DFT results

Ca₂RuNiGe₂ in No. 115
functional: HSE06
lowest ω_opt(Γ) (< 0 if imaginary): 136.9 cm^-1

KCa₂InCl₆ in No. 146
functional: r2SCAN
lowest ω_opt(Γ) (< 0 if imaginary): 41.05 cm^-1
mean clamped-ion dielectric constant: 2.898
directionally averaged long-wavelength refractive index: 1.702
optical anisotropy Δn (n_e − n_o): -0.020

Zn3Al in C2/m, +2% biaxial strain in the (010) plane
functional: r2SCAN
lowest ω_opt(Γ) (< 0 if imaginary): 80.53 cm^-1

RbTlIn2Cl4 in P2/m
functional: PET-OMAD-S (machine-learned potential)
lowest ω_opt(Γ) (< 0 if imaginary): -45.24 cm^-1

MgLaPt in P4/nmm
functional: MACE-MPA-0 (machine-learned potential)
lowest ω_opt(Γ) (< 0 if imaginary): 55.43 cm^-1

Na₂TiO₃ in No. 15
functional: r²SCAN+D3(BJ)
lowest ω_opt(Γ) (< 0 if imaginary): 153.7 cm^-1
mean clamped-ion dielectric constant: 3.072
directionally averaged long-wavelength refractive index: 1.753

ordered In₀.₆Al₀.₄P₀.₈Sb₀.₂ in No. 160
functional: PBEsol
lowest ω_opt(Γ) (< 0 if imaginary): 37.97 cm^-1
lattice thermal conductivity (κ_xx + κ_yy + κ_zz)/3 at 300 K: 26.10 W m⁻¹ K⁻¹
lattice thermal conductivity perpendicular to the c axis at 300 K: 29.23 W m⁻¹ K⁻¹
κ_l,avg (300 K, no isotope scattering): 26.33 W m⁻¹ K⁻¹

ordered In₀.₈Ga₀.₂P₀.₈Sb₀.₂ in No. 44, pressure: 4.5 GPa
functional: GFN1-xTB (tight binding)
lowest ω_opt(Γ) (< 0 if imaginary): -42.06 cm^-1